Calculated properties

| Crystal | Symmetry | Functional | Formation energy [eV/atom] | lab value |
|---|---|---|---|---|
| lead scandium tantalate (Pb2ScTaO6) | Amm2, orthorhombic | MACE-MPA-0 (machine-learned potential) | -2.51 | - |
| NbMn10Bi5 | I422, tetragonal | PBE | 0.48 | - |
| bixbyite lutetium oxide | - | PBE | -3.54 | formation enthalpy = -1878.2 kJ/mol, or -3.8932 eV/atom (298.15 K) |
| Zr2Ni2GeSi | Pmn21, orthorhombic | LDA | -0.94 | - |